Computed values

Crystal & Space group & Case & Functional & Result \\
\hline
TiSnBa$_{2}$O$_{6}$ & P4/mmm, No. 123 & +0.5% biaxial strain in the (110) plane & DFT-PBEsol & unit cell dimension a 4.060 Å; unit-cell edge length c 8.116 Å; mass density 6.667 g/cm3; average nearest-neighbor distance ⟨d$_{NN}$⟩ 2.165 Å; shortest Ba–neighbor distance in the first coordination shell 2.824 Å; d$_{max}$ from Ba to its first coordination shell 2.917 Å \\
TlPt$_{5}$Si & P4/mmm, No. 123 & - & DFT-PBEsol & unit cell dimension a 3.959 Å; unit-cell edge length c 7.151 Å; mass density 17.90 g/cm3; average nearest-neighbor distance ⟨d$_{NN}$⟩ 2.546 Å; shortest Si–neighbor distance in the first coordination shell 2.444 Å; d$_{max}$ from Si to its first coordination shell 2.444 Å \\
Ga$_{2}$InScO$_{6}$ & R3, No. 146 & +3% biaxial strain in the (0001) plane & DFT-PBE & unit cell dimension a 5.438 Å; unit-cell edge length c 13.69 Å; mass density 5.616 g/cm3; average nearest-neighbor distance ⟨d$_{NN}$⟩ 2.019 Å; shortest Ga–neighbor distance in the first coordination shell 1.983 Å; d$_{max}$ from Ga to its first coordination shell 2.193 Å \\
GaIn$_{3}$Se$_{4}$ & Cmmm, No. 65 & +3% uniaxial strain along [001] & DFT-r2SCAN & unit cell dimension a 8.155 Å; lattice constant b 11.46 Å; unit-cell edge length c 4.209 Å; mass density 6.162 g/cm3; average nearest-neighbor distance ⟨d$_{NN}$⟩ 2.853 Å; shortest Ga–neighbor distance in the first coordination shell 2.920 Å \\